Simulation summary

Calculations on a random distribution of Pt on the Mo sublattice of molybdenum [Im-3m] (3.0 defects per 100 lattice sites) with PBEsol yield a shortest distance from Pt to the nearest Pt of 2.86 Å, a shortest distance from Pt to the nearest Mo of 2.65 Å and a shortest distance from Mo to the nearest Mo of 2.59 Å.

With r²SCAN-D4/SMD//B3LYP-D4, we obtain for rupture of the silicon–oxygen bond of the low-k organosilicate model compound Si(CH₃)(OH)₂-OSiH₃ by the HF₂⁻ anion in an aqueous medium (6 extra explicit H2O, [etchant] = 1 M, associative pathway) (remark: this method missed its lab check) a Gibbs energy of the reactant complex relative to the separated reactants (25 °C) of 11.4 kJ/mol, a Gibbs energy of the first transition state relative to the separated reactants (Si-F forms, 25 °C) of 58.2 kJ/mol, a Gibbs energy of the intermediate relative to the separated reactants (adduct, 25 °C) of 42.9 kJ/mol, a Gibbs energy of the second transition state relative to the separated reactants (Si-O breaks and H transfer, 25 °C) of 50.6 kJ/mol and a Gibbs energy of the product complex relative to the separated reactants (25 °C) of 6.3 kJ/mol.

With transition-state theory with Eckart tunneling on r²SCAN-D4//ωB97X-D3(BJ), we obtain for the gas-phase addition MoO2Br2 + SiCl(CH3)3 → MoO(Si(CH3)3(O))Br2Cl (remark: not checked against measurements; may be far slower at low pressure) a log10 of the rate constant in cm³ molecule⁻¹ s⁻¹ (100 °C, high-pressure limit) of -27.3, a log10 of the rate constant in cm³ molecule⁻¹ s⁻¹ (200 °C, high-pressure limit) of -24.8, a log10 of the rate constant in cm³ molecule⁻¹ s⁻¹ (300 °C, high-pressure limit) of -23.2 and a log10 of the rate constant in cm³ molecule⁻¹ s⁻¹ (400 °C, high-pressure limit) of -22.1.

With r²SCAN+rVV10, we obtain for a short-circuited Pt(111)/Hf₀.₅Zr₀.₅O₂(111)/Pt(111) capacitor with the film in the ferroelectric Pca2_1 phase (6 cation planes thick, ordered alloy, fcc Pt strained to fit the film, abrupt single-domain model, polarization counted from cubic fluorite, with 1 O removed for each outermost cation at its top interface, polarized away from the top interface, at the interface that the polarization points away from) (remark: not checked against measurements) a distance from the film's outermost cations to the electrode's first plane of 2.30 Å, a buckling of the electrode's first plane of 0.43 Å and a Bader charge of the nearer half of the electrode of -6.99 e/nm².

With DD-PBE0 on HSE06 geometries, we obtain for Nb on Zr's site next to Si on Zr's site in monoclinic ZrO2 [P21/c] (charge 0, spin 1/2, about C1 symmetry, nucleus: Nb with 7 O at 2.00 to 2.51 Å, part of the defect and with the most spin) (remark: not checked against measurements) a quadrupole coupling eQVzz/h of ⁹³Nb of 101 MHz.

With optB88-vdW on rev-vdW-DF2 geometries, we obtain for an ordered monolayer of the phosphonic acid C18H39O3P (R-PO(OH)2 → RPO3H* + ½ H2, R = octadecyl) on adsorbate-free Ir(111) surface (molecules packed at 4.49 per nm², 2 to a cell) (remark: this kind of calculation missed its lab check; such changes were mostly too negative; noisy by about 0.05 eV; a proton has passed between the heads, so the equation gives their average form) a change in work function on coating of -2.39 eV.

Calculations on InAlP2 (P-4m2) with Si on 1.56% of the P sites (3.4×10²⁰ cm⁻³) (ordered alloy, periodic array of neutral dopants, at the undoped r2SCAN lattice, no spin-orbit coupling) with TASK on r²SCAN geometries (remark: not checked against measurements) yield a magnetic moment per dopant of 0.99 μB, a magnetic moment on Si of 0.15 μB and a magnetic moment on Si's neighbors of 0.10 μB.

Calculations on (001)-oriented polar orthorhombic Hf₀.₅Zr₀.₅O₂ (space group Pca2_1) between short-circuited (110)-oriented tungsten electrodes (8 cation planes thick, ordered alloy, bcc W strained to fit the film, single domain, polarization counted from cubic fluorite, with Ga in place of all the outermost cations and 1/2 O removed for each outermost cation at its top interface, polarized away from the top interface) with PBEsol on r²SCAN+rVV10 geometries (remark: the same calculation in HSE06 missed its lab check; an interface reacted) yield an electron barrier (interface that the polarization points away from) of 2.56 eV, an electron barrier (interface that the polarization points toward) of 1.74 eV, a hole barrier (interface that the polarization points away from) of 1.49 eV and a hole barrier (interface that the polarization points toward) of 2.30 eV.

With r²SCAN+rVV10//rev-vdW-DF2, we obtain for the reaction Ru(dmbd)(CO)3* → Ru(dmbd)(CO)2* + CO* on Al-terminated RuAl(100) precovered with 14.9 Al per nm² (1.61 nm² cell, dmbd: 2,3-dimethylbutadiene) (remark: the same calculation in rev-vdW-DF2 missed its lab check on clean surfaces' barriers; the surface itself rearranges; an adsorbed state may be short-lived; the saddle has no imaginary mode on a rigid slab; the layer is metastable; the saddle is mainly another motion than the bond's breaking) an activation barrier from the adsorbed reactant of 0.84 eV.

With optB88-vdW//rev-vdW-DF2, we obtain for the reaction Al(CH3)* → Al* + CH3* on Al/Ni-terminated NiAl(110) precovered with 5.3 Al(CH3) per nm² (0.94 nm² cell) (remark: this method puts whole depositions too far uphill) a reaction energy (each species adsorbed separately) of 1.29 eV.

Calculations on B migration by the interstitial mechanism in ZrN [Fm-3m] (at rest B takes a site of N and pushes that atom out) with r²SCAN+rVV10 on rescaled r²SCAN geometries (remark: not checked against measurements) yield a migration barrier for diffusion in three dimensions (without zero-point energy) of 2.68 eV and a migration barrier for diffusion in three dimensions (with zero-point energy from r2SCAN) of 2.64 eV.

With HSE06+D3(BJ), we obtain for the H interstitial near the amorphous HfO₂/monolayer WSe₂ interface (0.3 Å deep on the ML WSe₂ side of interface 2, +1 charge state bonded to 1 O, -1 charge state bonded to 1 Se) (remark: one site in one model; this method missed its lab check) an isotropic W-183 hyperfine coupling of the atom with the most spin (charge state 0) of 23.9 MHz.